{"formula": "AgZnVO4", "sg": "I-4", "xc": "r²SCAN", "lowest zone-centre optic mode frequency (negative when imaginary) [cm^-1]": 63.91}
{"formula": "dibismuth tetroxide (BiO2)", "sg": "C2/c", "xc": "HSE06", "remark": "doubtful: this method may have relaxed the cell to another structure than the given one", "lowest zone-centre optic mode frequency (negative when imaginary) [cm^-1]": 60.28}
{"formula": "MoCu2", "sg": "I4/mmm", "xc": "HSE06", "lowest zone-centre optic mode frequency (negative when imaginary) [cm^-1]": 150.7}
{"formula": "SrMg2La", "sg": "P4/mmm", "xc": "PBEsol", "lowest zone-centre optic mode frequency (negative when imaginary) [cm^-1]": 79.80, "basal-plane ρ_e-ph at 300 K [μΩ cm]": 44.94, "phonon contribution to the c-axis resistivity at 300 K [μΩ cm]": 87.47, "electron-phonon coupling constant λ": 0.423, "electronic mean free path at T = 300 K [nm]": 4.352}
{"formula": "Ba4Ta2O9", "sg": "P63/m", "xc": "r²SCAN+D3(BJ)-ATM", "lowest zone-centre optic mode frequency (negative when imaginary) [cm^-1]": 37.84, "mean electronic dielectric constant ε_∞": 3.650, "zero-frequency electronic refractive index (directional average)": 1.910, "birefringence Δn (n_e − n_o)": -0.102}
{"formula": "Pd2CuSn4", "sg": "R-3m", "case": "+5.4% shear strain between [0001] and [1-100]", "xc": "HSE06", "lowest zone-centre optic mode frequency (negative when imaginary) [cm^-1]": 46.82}
{"formula": "Ni3Cu", "sg": "I4/mmm", "xc": "MACE-MPA-0 (machine-learned potential)", "lowest zone-centre optic mode frequency (negative when imaginary) [cm^-1]": 176.0}
{"formula": "ordered In1.5Al0.5S3", "sg": "Cm", "xc": "r²SCAN+D3(BJ)", "lowest zone-centre optic mode frequency (negative when imaginary) [cm^-1]": -37.33}